Calculated properties

When a Si atom (bonded to 3 O at 1.59 to 1.65 Å and 1 N at 1.72 Å; 3.5 Å from the defect's centre; 1.7 Å into the amorphous SiO2 from the interface at the Si face (0001) of 4H-SiC) at interstitial H (charge +1; 1.4 Å into the amorphous SiO2 from the interface at the Si face (0001) of 4H-SiC) in a stack of nitrided SiO2 on the (0001) and (000-1) faces of 4H-SiC is calculated with HSE06 ΔSCF (remark: atoms' shifts narrowly missed their lab check; one small model of the interface; the frozen core made Si's shifts 12% too large in test molecules), the Si 2p core-level shift relative to the same atom in the defect-free structure is 0.49 eV.
When an In atom (bonded to 5 O at 2.03 to 2.29 Å; 2.7 Å from the defect's centre; 1.3 Å into the amorphous InGaZnO4 from the interface) at an O vacancy (charge +2; 2.4 Å into the amorphous InGaZnO4 from the interface) in a stack of amorphous HfO2 on amorphous InGaZnO4 is calculated with r²SCAN ΔSCF on HSE06 geometries (remark: atoms' shifts narrowly missed their lab check; one small model of the interface; includes a wider rearrangement of the stack; atoms move off their sites), the indium 3d binding energy minus its average over the interior of the amorphous InGaZnO4 lacking the defect is 0.28 eV.
When the recoil ejection of Ga from the surface of reconstructed β-Ga2O3(010) without any termination (initial kinetic energy 15.52 eV on the Ga atom 0.29 Å beneath the highest atom (Ga-O bonds to the surface: 4), velocity 25° from the outward normal at a random open azimuth, 1.37 nm² cell, 0 K, one trajectory) is calculated with r²SCAN molecular dynamics, the restoring force on Ga at 82.35 fs is 1.26 eV/Å, the restoring force on Ga at 99.75 fs is 1.09 eV/Å, the restoring force on Ga at 118.31 fs is 0.66 eV/Å and the restoring force on Ga at 137.75 fs is 0.27 eV/Å.
We ran PBEsol on r²SCAN geometries on dissolved Fe in ZrC (Fm-3m) (chemical potentials bounded by the elemental phases or spontaneous vacancy formation, competing compounds not considered) (remark: the same calculation in r2SCAN missed its lab check; this route is in doubt) and found that its equilibrium activation energy Q for diffusion via Zr vacancies in the Zr-rich limit, measured from its lowest-energy site is 9.73 eV and its equilibrium E_a for Zr-vacancy-assisted diffusion from the ground-state site, C-rich is 8.76 eV.
When He trapped at a vacancy of Ti in Ti2N (P42/mnm) is calculated with r²SCAN+rVV10 on rescaled r²SCAN geometries (remark: not checked against measurements), the base-10 logarithm of the number of vacancies per host atom needed to bind half of the helium atoms at 100 °C is -25.5, the base-10 logarithm of the number of vacancies per host atom needed to bind half of the helium atoms at 400 °C is -13.9 and the base-10 logarithm of the number of vacancies per host atom needed to bind half of the helium atoms at 800 °C is -8.6.
When an O atom (bonded to 2 In and 1 Ga; 2.88 Å from the defect) at an O vacancy with one H 3.5 Å away (charge -1; as H on metal; the missing O was bonded to 3 In and 1 Ga; the metals nearest to the vacant site are In at 1.6 Å, In at 1.8 Å, In at 2.2 Å, Zn at 3.5 Å and Ga at 3.6 Å) in InGaZnO4 in the amorphous state is calculated with LAK on r²SCAN geometries (remark: such values missed their lab check; a learned potential made the glass; metals trap two of the electrons, and in HSE06 such forms are almost never as stable as charge +1), the ¹⁷O NMR quadrupolar coupling parameter C_Q is 3.65 MHz.
We ran r2SCAN on Na on Zn's site next to Na on Zn's site in zinc-blende ZnS (F-43m) (in its lowest form at each charge) (remark: the pair may not be bound; not checked against measurements) and found that its lowest diagonal component of the elastic dipole tensor in its principal axes, for charge state -2 and a Fermi level at the valence band edge (positive if it swells the crystal) is 10.1 eV, its middle eigenvalue of the elastic dipole tensor, charge state -2, E_F at the valence band maximum (positive for lattice expansion) is 12.5 eV and its highest elastic dipole principal value for the defect with charge -2, Fermi level at the top of the valence band (expansion positive) is 12.5 eV.
We ran transition-state theory on RPBE//r²SCAN+rVV10 on the reaction H* + H* → H2(g) (recombinative desorption) at two top atoms that face each other across a trough (Al-H and N-H) on otherwise bare AlN(10-10) (surface supercell of 1.23 nm²) (remark: r2SCAN+rVV10 missed its lab check on barriers) and found that its log₁₀ of the first-order rate constant for barrier crossing at 1100 °C, in s⁻¹ is 9.1, its log₁₀ of the first-order rate constant for barrier crossing at 1350 °C, in s⁻¹ is 9.7 and its log₁₀ of the first-order rate constant for barrier crossing at 1600 °C, in s⁻¹ is 10.2.
We ran r²SCAN+rVV10 on a shorted FeCAP made of (111)-oriented Pca21 ZrO2 and Ru(0001) electrodes (6 cation planes thick, hcp Ru strained to fit the film, abrupt single-domain model, polarization counted from cubic fluorite, polarized from bottom to top, with one O vacancy just under cation plane 6 from the bottom (by its place in the cubic fluorite), on a site that is fourfold in the bulk, one per 46 Å², neutral cell, planes counted from the interface that the polarization points away from) (remark: not checked against measurements) and found that its mean cation Bader charge q_Bader in cation plane 1 is 2.57 e, its mean cation Bader charge q_Bader in cation plane 2 is 2.68 e, its mean cation Bader charge q_Bader in cation plane 3 is 2.68 e, its mean cation Bader charge q_Bader in cation plane 4 is 2.68 e, its mean cation Bader charge q_Bader in cation plane 5 is 2.67 e and its mean cation Bader charge q_Bader in cation plane 6 is 2.39 e.
We ran HSE06 on tantalum substituting for hafnium neighboring the hydrogen interstitial in ordered Hf0.5Zr0.5O2 (Pc) (polar orthorhombic phase, Hf and Zr in alternate (001) planes, charge -1, spin 1/2, about C1 symmetry, nucleus: H with 1 Ta at 1.82 Å, 1 Zr at 2.02 Å and 1 Hf at 2.44 Å, part of the defect, 1.82 Å from the atom with the most spin) and found that its ¹H Fermi contact coupling is -24.9 MHz, its T(¹H) (A∥ = A_iso + 2T) is 7.83 MHz, its Voronoi spin population of the atom is 0.047 electrons, its PAW-sphere s spin population of the atom is -0.006 electrons and its site-projected net spin of p character (PAW sphere) is 0.001 electrons.
When (0001)-oriented wurtzite Al0.67Sc0.33N between short-circuited tantalum-terminated TaN(111) electrodes (8 cation planes thick, ordered alloy with zigzag chains of the rarer cation, rock-salt TaN strained to fit the film, abrupt single-domain model, polarized from bottom to top, with one N moved from the film's outermost layer into the electrode at the bottom interface, one per 55 Å², neutral cell, planes counted from the interface that the polarization points away from) is calculated with r²SCAN+rVV10 (remark: not checked against measurements; the electrode is strained by up to 5.4%; an electrode reconstructed), the LDOS at E_F (cation plane 1) is 0.036 per eV per cation, the LDOS at E_F (cation plane 2) is 0.0033 per eV per cation, the LDOS at E_F (cation plane 3) is 0.00043 per eV per cation, the LDOS at E_F (cation plane 4) is 7.9e-05 per eV per cation, the LDOS at E_F (cation plane 5) is 0.00017 per eV per cation and the LDOS at E_F (cation plane 6) is 0.0011 per eV per cation.
When the reaction N-H* + N-Ga(NH2)2* → (N)2Ga(NH2)* + NH3 (condensation; following N-H* + GaMe3 → N-GaMe2* + CH4 and then N-GaMe2* + NH3 → N-GaMe(NH2)* + CH4 and then N-GaMe(NH2)* + NH3 → N-Ga(NH2)2* + CH4; the grafted Ga is bonded to one N and one NH2 of the surface) on (0001) surface of β-Si3N4 covered with NH2 (6.0 nm⁻²) and NH (6.0 nm⁻²) (simulation cell of area 1.50 nm²) is calculated with HSE06-D3(BJ)//r²SCAN+rVV10 with a CCSD(T) cluster correction (remark: not checked against measurements), the reaction energy to the separated products is 1.00 eV, the reaction energy to the adsorbed products, before desorption is 0.15 eV and the energy required to desorb the gaseous product is 0.86 eV.
We ran r²SCAN on HSE06 geometries on silicon substituting for gallium neighboring the hydrogen interstitial in cubic GaAs (charge +1, spin 1/2, about C3v symmetry, nucleus: As with 4 Ga at 2.43 to 2.46 Å, 3.66 Å from the atom with the most spin, mean of 3 alike) (remark: this charge is never the stable one) and found that its quadrupole coupling constant e²qQ/h of ⁷⁵As is -7.58 MHz and its Voronoi spin population of the atom is 0.020 electrons.
When gaseous MoCl2(NCMe) (name: (acetonitrile)dichloromolybdenum) is calculated with binary-encounter-Bethe (BEB) theory on G0W0 levels//ωB97X-D3(BJ) (remark: not checked against measurements), the electron-impact ionisation rate coefficient for Maxwellian electrons at kT = 2 eV is 5.4e-16 m³/s, the electron-impact ionisation rate coefficient for Maxwellian electrons at kT = 3 eV is 4.2e-15 m³/s, the electron-impact ionisation rate coefficient for Maxwellian electrons at kT = 5 eV is 2.7e-14 m³/s and the electron-impact ionisation rate coefficient for Maxwellian electrons at kT = 10 eV is 1.4e-13 m³/s.
We ran LDA on anion-doped polar o-HfO2 with 3.12% of the anion sites occupied by N and 1.56% of the O sites vacant as charge compensation (film normal (111), 0% biaxial strain, Hf32O61N2 supercell, collective polarization reversal by polar-spacer layer role swap) (remark: not checked against measurements) and found that its energy difference between the reversed and initial states at fixed dopant positions is 35.2 meV per formula unit and its switched charge density along c divided by two (P_s) is 54.4 μC/cm².
When an O atom (bonded to 3 In; 3.34 Å from the defect) at two interstitial H from a split H2 (charge 0; as one H on metal and a hydroxyl; the metals nearest to either H are Zn at 1.7 Å, Zn at 1.8 Å, In at 2.7 Å, Zn at 2.7 Å and Zn at 2.7 Å) in amorphous In-Ga-Zn oxide (In:Ga:Zn = 5:1:6) is calculated with r2SCAN (remark: such values missed their lab check; a learned potential made the glass), the ¹⁷O NMR quadrupolar coupling parameter C_Q is 5.53 MHz and the asymmetry parameter η of the electric field gradient tensor is 0.28.
We ran HSE06 ΔSCF on r²SCAN geometries on an O atom (of a hydroxyl; neighbours Ga at 2.08 Å (which has 6 O), In at 2.11 Å (5 O), In at 2.46 Å (5 O); H at 0.969 Å; 0.97 Å from the defect) at interstitial H (charge -1; as a hydroxyl; nearest metals In at 2.4 Å, Ga at 2.5 Å, Ga at 2.7 Å, In at 2.8 Å and In at 2.8 Å) in amorphous In-Ga-Zn oxide (In:Ga:Zn = 1:4:1) (remark: a learned potential made the glass; metals trap two of the electrons, and in HSE06 such forms are almost never as stable as charge +1; includes a lasting rearrangement of the glass; without the cell's charged background, about 0.2 eV higher per unit of positive charge) and found that its O 1s core-level shift (CLS) from the mean O binding energy in the pristine film is 0.90 eV.
We ran ωB97M-V//ωB97X-D3(BJ) on the gas-phase dissociation Sn(OEt)4⁺ (rearranged) → Sn(OEt)3⁺ + OEt (remark: not checked against measurements; a structure keeps a stray imaginary mode) and found that its fragmentation energy at 0 K is 2.05 eV.
When arsenic substituting for hafnium in monoclinic HfO2 (q = +1, defect density 1×10²⁰ cm⁻³, without phonon-carrier scattering, orientational average) is calculated with PBEsol (partly with r²SCAN force constants) + T-matrix and Boltzmann transport (remark: the same calculation in r2SCAN missed its lab check on dopants that give free carriers; the defect's scattering is probably a little low; the host's anharmonic force constants fit less well than usual), the phonon thermal conductivity degradation (T = 300 K) is 15 % and the additional thermal resistivity at room temperature is 13 m K/kW.
When the magnesium interstitial in α-quartz GeO2 (P3121) (ground-state configuration along the migration path) is calculated with r2SCAN (remark: a rival form or path lies close; not checked against measurements), the lowest diagonal component of the elastic dipole tensor in its principal axes, for charge state +2 and a Fermi level at the valence band edge (positive if it swells the crystal) is -2.0 eV, the middle eigenvalue of the elastic dipole tensor, charge state +2, E_F at the valence band maximum (positive for lattice expansion) is 2.4 eV and the highest elastic dipole principal value for the defect with charge +2, Fermi level at the top of the valence band (expansion positive) is 3.1 eV.
When lanthanum substituting for zirconium in baddeleyite (ZrO2) (M_tot = 1 μ_B at q = 0, M_tot = 0 μ_B at q = -1) is calculated with HISS (remark: the same atoms are lower as another defect; such barriers missed their lab check, and real ones can be far lower), the classical electron capture barrier at charge 0 from the configuration coordinate diagram is 1.18 eV and the ΔE_b for e⁻ capture (Marcus), initial charge state 0 is 1.89 eV.
When Ti_W defect in a free-standing 2H-WTe2 monolayer is calculated with r²SCAN+rVV10 + SOC (remark: such values missed their lab check), the (0/-1) defect level above the top of the valence band is 0.36 eV, the (0/-1) defect level below the bottom of the conduction band is 0.49 eV, the position of the 0/-1 defect transition level relative to E_vac is -4.23 eV, the (-1/-2) defect level above the top of the valence band is 0.97 eV, the (-1/-2) defect level below the bottom of the conduction band is -0.12 eV and the position of the -1/-2 defect transition level relative to E_vac is -3.62 eV.
When an O atom (bonded to 1 Ga and 3 Zn; 2.92 Å from the defect) at interstitial H (charge +1; as a hydroxyl; nearest metals Ga at 2.5 Å, In at 2.5 Å, Ga at 2.8 Å, Zn at 2.9 Å and In at 2.9 Å) in amorphous oxide with a metal composition of In:Ga:Zn = 2:1:3 is calculated with r2SCAN (remark: such values missed their lab check; a learned potential made the glass), the ¹⁷O NMR quadrupolar coupling parameter C_Q is -2.79 MHz and the asymmetry parameter η of the electric field gradient tensor is 0.52.
We ran ωB97M-V/SMD//B3LYP-D4 on the first intermediate in the aqueous cleavage of the Si-O bond of Si(OSiH3)F2-OSiH3 (a cluster model of SiO2) by water (6 further explicit waters, in pure water, associative path; at this point: adduct) and found that its WBI of the Si–O bond to the leaving group is 0.70, its IAO-derived charge of the silicon center is 1.96 e and its intrinsic atomic orbital (IAO) charge of the departing oxygen is -1.02 e.